Calculated properties

formula; symmetry; functional; result
La4N2Se3; C2/m; r2SCAN+rVV10; "electrons per atom (filled shells, La 5d) 1.7; band centre from the valence band top (filled shells, La 5d) -2.09 eV; electrons per atom (filled shells, La 4f) 0.2; band centre from the valence band top (filled shells, La 4f) -0.99 eV; electrons per atom (filled shells, N 2p) 3.8; band centre from the valence band top (filled shells, N 2p) -1.02 eV"
Sr2Pt4Si3; I-4m2; r²SCAN; "shear modulus 39.0 GPa; Young's modulus 105 GPa; Poisson ratio 0.35; density 9.85 g/cm³; hydrostatic bulk modulus 117 GPa; universal anisotropy index 0.44"
Y2AuZn3; Fmmm; r²SCAN; "unscreened plasma energy of free electrons 4.65 eV; least unscreened plasma energy over polarisations 4.30 eV; lowest plasmon 12.90 eV; plasmonic quality −ε1/ε2 at 633 nm 0.78; sunlight absorbed by an opaque piece 35 %; daylight through a 10 nm film 43 %"
Cu6AuZn; P-6m2; r²SCAN; "permittivity at 633 nm (ε1) -15; permittivity at 633 nm (ε2) 12"